{"formula": "C-for-O substitution with extra F near the interface of a-SiO2 capping a-InGaZnO4 (model 2)", "case": "3.7 Å into the amorphous InGaZnO4 from interface 1", "xc": "hybrid DFT (HSE06)", "remark": "one site in one model; one charge is only metastable; the glass itself may hold the carrier; includes a wider rearrangement of the stack; an unsure charge correction; this method missed its lab check", "thermodynamic charge-state transition energy (+5/+3) measured from the valence band top of amorphous InGaZnO4 [eV]": 2.73, "thermodynamic charge-state transition energy (+3/+1) measured from the valence band top of amorphous InGaZnO4 [eV]": 3.11}